a-InGaZnO<sub>4</sub>, 17 O atoms (those within 4 Å of the defect) at an O vacancy holding one H (charge -1; as H on metal; the missing O was bonded to 2 Ga and 1 Zn; nearest metals Zn at 1.6 Å, Ga at 1.8 Å, Ga at 1.9 Å, Zn at 3.2 Å and In at 3.3 Å) / r²SCAN (remark: not checked against measurements; a learned potential made the glass; it may ionize in a larger cell; metals trap two of the electrons, and in HSE06 such forms are almost never as stable as charge +1; without the cell's charged background, about 0.2 eV higher per unit of positive charge) / average initial-state O 1s core-level binding energy shift relative to the same atoms in the defect-free structure -0.05 eV